{"formula": "AuAsO2", "sg": "P21/m", "case": "-1.6% biaxial strain in the (001) plane", "xc": "GGA-PBEsol", "longest Au bond length in the first coordination shell [Å]": 2.067, "perpendicular strain ε⊥ along the (001) normal [%]": 1.980}
{"formula": "ordered Hf0.25Zr0.75Se1.5Te0.5", "sg": "P3m1", "case": "(0001) in-plane biaxial strain of -1.5%", "xc": "HSE06+D3(BJ)", "mean atomic volume [Å³ per atom]": 24.2}
{"formula": "MgAgCl3", "sg": "P-31m", "case": "+2.4% biaxial strain in the (11-20) plane, other dimensions held", "xc": "HSEsol", "calculated lowest direct bandgap [eV]": 4.482}
{"formula": "Cu4SnSiS6", "sg": "Cm", "case": "-3.6% biaxial strain in the (001) plane", "xc": "r2SCAN+D3(BJ)", "mean atomic volume [Å³ per atom]": 17.5}
{"formula": "ordered Si0.25Ge0.75SSe", "sg": "P1", "xc": "HSE06+D3(BJ)", "conduction-band effective mass [m₀]": 0.80}
{"formula": "LuMoN3", "sg": "Ama2", "xc": "HSEsol", "calculated lowest direct bandgap [eV]": 2.433}
{"formula": "B2NP", "sg": "P3m1", "case": "(10-10) in-plane biaxial strain of +3%", "xc": "optB88-vdW", "mean atomic volume [Å³ per atom]": 9.5}
{"formula": "Mg2YRu2", "sg": "I4/mmm", "xc": "GGA-PBEsol", "density of electronic states g(E) within roughly 0.2 eV on either side of the Fermi level [states/eV per atom]": 1.157, "DOS spin polarization near EF [%]": -36.89, "VRH shear modulus G [GPa]": 13.10, "modulus of elasticity (Hill average) [GPa]": 37.43, "C11 [GPa]": 91.18, "C12 [GPa]": 88.27}
{"formula": "Sr2CaMg3", "sg": "P4/mmm", "xc": "revTPSS", "mean atomic volume [Å³ per atom]": 34.3}
{"formula": "cubic ZrO2", "sg": "Fm-3m", "experimental value": "ZrO2 (monoclinic, P21/c): highest zone-centre phonon = 757 cm⁻¹ (highest Raman-active mode, Raman spectroscopy)", "xc": "GGA-PBEsol", "remark": "without LO-TO splitting", "top zone-centre optical mode [cm-1]": 566}
{"formula": "AgAu2O2", "sg": "C2/m", "xc": "r2SCAN meta-GGA", "mean atomic volume [Å³ per atom]": 16.6}
{"formula": "SrSb2SnO6", "sg": "R3", "case": "uniaxially strained by +4.5% along [0001]", "xc": "HSE12", "calculated band-gap energy [eV]": 4.73}